An O atom (bonded to 1 In and 2 Ga at 1.81 to 2.15 Å) in amorphous InGaZnO4 of low density (5.53 g/cm³) (defect-free, quenched sample 7) was studied in HSE06 on r2SCAN geometries (remark: such values missed their lab check; a learned potential made the glass), where its ¹⁷O quadrupolar coupling constant C_Q equals 5.66 MHz.